{"compound": "Ta₂Nb₃WC₄", "space_group": "No. 6", "method": "mBEEF", "remark": "doubtful: it includes the strain energy of another functional's geometry", "TaNb₂C₂–TaW₂C₂ mixing energy (R3̄m endmembers as reference) [meV per atom]": 0.165}